water-induced Si–Si bond scission in the Si(OH)3-Si(SiH3)3 cluster model of silicon in aqueous solution, associative pathway in pure water, 3 extra explicit H2O / ωB97M-V/SMD//B3LYP-D4 (remark: this method missed its lab check) / ΔE‡_elec(gas) contribution to ΔG‡ (25 °C) 46.4 kJ/mol / implicit-solvent correction to the activation free energy at 25 °C -22.6 kJ/mol / zero-point correction to the Gibbs free energy barrier at 25 °C 1.0 kJ/mol / thermal enthalpy part of the Gibbs energy barrier at 25 °C -1.0 kJ/mol / entropic barrier −TΔS‡ at 25 °C 43.6 kJ/mol
Si-Ge bond oxidation in an aqueous medium with H2O2 as the oxidizing agent (SiGe represented by a Si(GeH3)(OH)F-GeH3 cluster), 3 additional explicit water molecules, 1 M etchant, stepwise oxidation / ωB97M-V/SMD//B3LYP-D4 (remark: this method missed its lab check; ωB97M-V's barriers for Ge and SiGe are far above those from measured etch rates) / ΔE‡_elec(gas) contribution to ΔG‡ (25 °C) -12.5 kJ/mol / implicit-solvent correction to the activation free energy at 25 °C 40.1 kJ/mol / zero-point correction to the Gibbs free energy barrier at 25 °C 0.5 kJ/mol / thermal enthalpy part of the Gibbs energy barrier at 25 °C -2.2 kJ/mol / entropic barrier −TΔS‡ at 25 °C 58.0 kJ/mol